## orthorhombic Ca2GaO2(BO3) in Ima2
r2SCAN results
mass density: 4.10 g/cc
formation energy with respect to competing phases: 75 meV per atom
cohesive energy of the solid: 5.85 eV atom⁻¹

## Ti19N20 in Cmmm
r2SCAN results
mass density: 5.27 g/cc
formation energy with respect to competing phases: 48 meV per atom
cohesive energy of the solid: 6.60 eV atom⁻¹
density of states at the Fermi level: 0.38 per eV per atom

## hollandite TiO2 in I4/m
HSE06 results
computed bandgap energy: 4.21 eV
measured: TiO2 (anatase, I41/amd): band gap = 3.2 eV (bulk value)

## orthorhombic Pd2IrSbTe2 in Pnma
PBEsol results
total magnetic moment per atom: 0.00 μ_B/atom

## tetragonal Cu15Zn8InGe8S32 in P-4
r2SCANh results
total magnetic moment per atom: 0.00 μ_B/atom

## orthorhombic Ca3Ti2O7(110) surface in Cmc2_1
r2SCAN results
surface energy γ: 1.08 J m⁻²

## cubic ScW2Mo in F-43m
r2SCAN results
total magnetic moment per atom: 0.00 μ_B/atom

## monoclinic Ca7Mn16BeAs16 in Cm
r2SCAN results
atomic volume: 21.4 Å³/atom

## NaReO4 in I41/a
HSE06 results
computed bandgap energy: 5.05 eV

## Ac2GaN3 in C2/c
r2SCAN+rVV10 results
total magnetic moment per atom: 0.00 μ_B/atom

## triclinic Sr7AgPd8F48 in P-1
r2SCAN results
computed bandgap energy: 0.76 eV

## hexagonal Pd3Pt3BBi2 in P-62m
r2SCAN results
total magnetic moment per atom: 0.00 μ_B/atom

## monoclinic GeSeS in C2/c
r2SCAN+D4 results
atomic volume: 26.2 Å³/atom

## rhombohedral LaGaO3 in R-3c
r2SCAN results
total magnetic moment per atom: 0.00 μ_B/atom

## rhombohedral KLaTh2Te4(01-15) surface in R-3m
PBEsol results
surface energy γ: 0.55 J m⁻²

## hexagonal Cs2TcO3F3 in P6_3mc
r2SCAN+rVV10 results
enthalpy of formation: -2.36 eV atom⁻¹